Simulation summary

1. m-HfO2, C substituting for O paired with an interstitial H atom (C_O–H_i), O site with 3 Hf ligands, mean bond length 2.08 Å, net spin moment 0 μB when the charge is +3 and 1 μB when it is +2, metastable geometry at charge +2: HISS (remark: it has rearranged away from the named sites; one charge is never the lowest (negative U); this method missed its lab check) triple donor level (3+/2+) above Ev 5.28 eV, triple donor level (3+/2+) below Ec 1.30 eV
2. 3C-SiC in F-43m, #216, Ag substituting for C (AgC): HSE06 + a hydrogenic model with r2SCAN's band mass (remark: less sure for a partly filled d or f shell) donor level (1+/0) above Ev 2.19 eV, donor level (1+/0) below Ec 0.04 eV